DFT results

## Ta3Cu2 (I4/mmm, #139)
optB86b-vdW results
density: 14.29 g cm⁻³
energy above the lowest-energy combination of other phases: 29 meV per atom
D(EF): 0.62 per eV per atom

## Mg3ZnO4 (P-43m, #215)
r²SCAN results
density: 3.55 g cm⁻³
energy above the lowest-energy combination of other phases: 107 meV per atom
atomization energy per atom: 4.78 eV per atom

## ScRu2Sn (Fm-3m, #225)
r²SCAN+rVV10 results
density: 9.44 g cm⁻³
energy above the lowest-energy combination of other phases: -35 meV per atom
atomization energy per atom: 5.82 eV per atom
D(EF): 0.90 per eV per atom

## PuFeSi2 (Cmcm, #63)
r²SCAN results
density: 8.73 g cm⁻³
atomization energy per atom: 4.83 eV per atom
D(EF): 0.485 per eV per atom

## CaIn2S4 (Imma, #74)
r²SCAN results
density: 3.90 g cm⁻³
energy above the lowest-energy combination of other phases: 45 meV per atom
atomization energy per atom: 3.88 eV per atom
measured: CaIn2S4 (spinel, Fd-3m): density 4.198 g/cm³ (X-ray density)

## BaSrInNbO6 (F-43m, #216)
r²SCAN results
density: 6.27 g cm⁻³
energy above the lowest-energy combination of other phases: 23 meV per atom
atomization energy per atom: 5.85 eV per atom

## Ba5LaIr4O18 (P1)
r²SCAN results
density: 7.78 g cm⁻³
atomization energy per atom: 5.31 eV per atom

## MgHg3Te4 (P-43m, #215)
r²SCAN+rVV10 results
density: 6.86 g cm⁻³
energy above the lowest-energy combination of other phases: 13 meV per atom
atomization energy per atom: 2.10 eV per atom

## AgRuTe4 (P2/m, #10)
r²SCAN results
density: 7.32 g cm⁻³
energy above the lowest-energy combination of other phases: 105 meV per atom
atomization energy per atom: 3.16 eV per atom
D(EF): 0.40 per eV per atom

## BiInO2 (R-3m, #166)
r²SCAN+rVV10 results
density: 8.89 g cm⁻³
energy above the lowest-energy combination of other phases: 60 meV per atom
atomization energy per atom: 4.14 eV per atom
D(EF): 0.13 per eV per atom

## V (Im-3m), no spin
r²SCAN+rVV10 results
density: 6.43 g cm⁻³
atomization energy per atom: 4.93 eV per atom
D(EF): 1.651 per eV per atom
measured: V (Im-3m): density 6.09 g/cm³ (298 K, X-ray density), cohesive energy 5.3 eV per atom (0 K)

## Mg16Pt48B8O (Imm2, #44), non-spin-polarized
r²SCAN results
density: 15.21 g cm⁻³
atomization energy per atom: 5.44 eV per atom
D(EF): 0.423 per eV per atom

## MgPa3O8 (Pm-3m, #221)
HSE results
density: 9.33 g cm⁻³
energy above the lowest-energy combination of other phases: 10 meV per atom

## Na4Ge2Te5 (P-1, #2)
r²SCAN+rVV10 results
density: 4.34 g cm⁻³
energy above the lowest-energy combination of other phases: -24 meV per atom
atomization energy per atom: 2.98 eV per atom

## Hf2C (R-3m), no spin
r²SCAN results
density: 12.50 g cm⁻³
atomization energy per atom: 7.52 eV per atom
D(EF): 0.651 per eV per atom

## Hg2NpO4 (P-1, #2)
r²SCAN+rVV10 results
density: 10.10 g cm⁻³
energy above the lowest-energy combination of other phases: 14 meV per atom
atomization energy per atom: 4.37 eV per atom

## Ca2Ti3O8 (C2/m)
r²SCAN results
density: 3.66 g cm⁻³
energy above the lowest-energy combination of other phases: 8 meV per atom
atomization energy per atom: 6.56 eV per atom

## La5Pd2Sb (I4/mcm, #140)
r²SCAN results
density: 7.16 g cm⁻³
energy above the lowest-energy combination of other phases: 45 meV per atom
atomization energy per atom: 4.59 eV per atom
D(EF): 0.93 per eV per atom

## GeTe2 (I-42d, #122)
r²SCAN+rVV10 results
density: 5.36 g cm⁻³
energy above the lowest-energy combination of other phases: 25 meV per atom
atomization energy per atom: 3.04 eV per atom

## Sc5Sb4Se (R-3m, #166)
r²SCAN results
density: 5.38 g cm⁻³
energy above the lowest-energy combination of other phases: 15 meV per atom
atomization energy per atom: 4.54 eV per atom
D(EF): 0.25 per eV per atom

## Sr2AsBr (R-3m)
r²SCAN results
density: 4.12 g cm⁻³
energy above the lowest-energy combination of other phases: -40 meV per atom
atomization energy per atom: 3.79 eV per atom

## LiMg6Ga (Amm2)
r²SCAN results
density: 2.21 g cm⁻³
energy above the lowest-energy combination of other phases: 51 meV per atom
atomization energy per atom: 1.89 eV per atom
D(EF): 0.32 per eV per atom

## Ag2MgGaF7 (Imma)
r²SCAN results
density: 5.19 g cm⁻³
energy above the lowest-energy combination of other phases: -3 meV per atom
atomization energy per atom: 4.05 eV per atom

## LiCaSb (Pnma, #62)
r²SCAN results
density: 3.80 g cm⁻³
energy above the lowest-energy combination of other phases: -85 meV per atom
atomization energy per atom: 3.18 eV per atom